formula  symmetry  system  theory  remark  result
NiAl3  C2/m  (010) surface, 4.2 Å film  GGA-PBE  doubtful: the average over energy may be far from the value at the Fermi level itself, and can even change the other way  density of states within about 0.2 eV of the Fermi level 0.486 states/eV per atom
orthorhombic TiGeSi  #22  (110) surface plane, 8.4-Å-thick slab  GGA-PBE  -  work function 3.77 eV
WC-type tantalum arsenide  -  (11-20) surface plane, 8.4-Å-thick slab  GGA-PBEsol  -  mean distance to the nearest neighbour 2.578 Å; distance between the film's outermost nuclei 7.422 Å; shortest distance between two atoms 2.552 Å
rock-salt lanthanum monotelluride  #225  (001) surface plane, 19.5-Å-thick slab  PBE+SOC  -  density of states within about 0.2 eV of the Fermi level 0.767 states/eV per atom
InAl2Sb3  P3m1  neutral Sb vacancy (site 4 of 6), 36-atom cell, from the pure elements  PET-OMAD-S (machine-learned potential)  -  formation energy 1.95 eV
GeSi2N4  Pm  -  GGA-PBE  -  lattice constant a 7.785 Å; lattice constant b 2.985 Å; lattice constant c 7.814 Å
In4B4N4AsP3  P3m1  -  PET-OMat-S (machine-learned potential)  -  formation energy -0.14 eV per atom
tetragonal BaLaGaO4  #107  (100) surface plane, 4.0-Å-thick slab  PBE0@PBE  -  ionization potential 5.85 eV
monoclinic Ga4Al2Sb3As3  #8  (010) surface plane, 12.5-Å-thick slab  GGA-PBE  doubtful: it includes the strain energy of another functional's geometry  surface energy 0.53 J/m²
Sn2S2SeTe  P3m1  neutral Sn vacancy (next to 3 S and 3 Te), 24-atom cell, from the pure elements  PBE+D3(BJ)  -  formation energy 2.06 eV
tetragonal Mo5Ge3  #140  -  r²SCAN  -  density of states within about 0.4 eV of the Fermi level 0.610 states/eV per atom
L12 AlCu3  -  -  GGA-PBEsol  -  volume 12.1 Å³ per atom
α-copper indium diselenide  -  cadmium substitutional on indium, 25% Cd doping  PBE+D3(BJ)  -  computed gap between filled and empty levels 0.000 eV
trigonal Ge3Si2C  #156  neutral silicon antisite on the carbon site, supercell of 24 atoms  GGA-PBEsol  -  density of states within about 0.4 eV of the Fermi level 0.130 states/eV per atom
orthorhombic bismuth selenoiodide  #62  sulfur substitutional on iodine, substituted fraction x = 1/8  r2SCAN+rVV10  -  net spin moment of the cell 1 μB; largest spin moment on one atom 0.443 μB
trigonal In2GaAlN4  #156  (11-20) surface plane, 5.1-Å-thick slab  GGA-PBE  -  ionization potential 5.16 eV
orthorhombic titanium monosilicide  #65  (100) surface plane, 5.4-Å-thick slab  MACE-MPA-0 (machine-learned potential)  -  surface energy 1.71 J/m²
1T-PtSe2  P-3m1  -  vdW-DF-cx  -  density of states within about 0.2 eV of the Fermi level 0.254 states/eV per atom
trigonal Ti3NbAl2C2  #156  (11-20) surface plane, 4.6-Å-thick slab  GGA-PBE  -  mean distance to the nearest neighbour 2.223 Å; distance between the film's outermost nuclei 3.005 Å; shortest distance between two atoms 2.013 Å
trigonal Al3PAs2  #156  -  PET-OMat-S (machine-learned potential)  -  shear modulus (Hill average) 41.65 GPa; Young's modulus (Hill average) 104.7 GPa; elastic constant C11 134.6 GPa; elastic constant C12 44.45 GPa; elastic constant C13 35.79 GPa; elastic constant C33 144.7 GPa
cubic hafnium phosphide  #225  (001) surface plane, 7.9-Å-thick slab  GGA-PBE  -  density of states within about 0.2 eV of the Fermi level 0.448 states/eV per atom
AlGa5P6  Cm  (010) surface, 17.5 Å film  HSE06@PBE  -  ionization potential 5.81 eV
cubic Li4Zn4AsP3  #215  tin substitutional on arsenic, substituted fraction x = 1/4  r2SCAN+rVV10  -  computed widest gap near the Fermi level 0.986 eV; computed gap between filled and empty levels 0.000 eV
β-cristobalite silica  #122  hydrogen substitutional on oxygen, substituted fraction x = 1/16  r²SCAN  -  substitution energy 7.22 eV